First-principles data

Crystal & Case & Theory & Calculated band gap [eV] \\
\hline
NiF$_2$ & sheet & DFT-PBEsol & 1.27 \\
HfSSe & sheet & r2SCAN+SOC & 1.12 \\